Calculated properties

[PBEsol+DMFT] NbCrTe5 (niobium chromium telluride) (P21/m), (010) surface, 5.7 Å thick film: largest screened d-shell local moment in the paramagnetic phase = 4.028 μB, instantaneous d-shell moment (maximum over sites) = 4.159 μB
[PBEsol+DMFT] MgTiN2 (magnesium titanium nitride) (R-3m), (11-20) surface, 4.5 Å thick film: largest screened d-shell local moment in the paramagnetic phase = 0.040 μB, instantaneous d-shell moment (maximum over sites) = 1.366 μB
[PBEsol+DMFT] Y2FeIr4P3 (yttrium iron iridium phosphide) (C222), Ru_Ir center (site 2 of 3), substituted fraction x = 1/12: largest screened d-shell local moment in the paramagnetic phase = 2.166 μB, instantaneous d-shell moment (maximum over sites) = 2.487 μB
[PBEsol+DMFT] LaCoNiAs2 (lanthanum cobalt nickel arsenide) (I-4m2), (100) surface, 8.1 Å thick film: largest screened d-shell local moment in the paramagnetic phase = 0.482 μB, instantaneous d-shell moment (maximum over sites) = 1.449 μB, quasiparticle mass renormalization = 1.400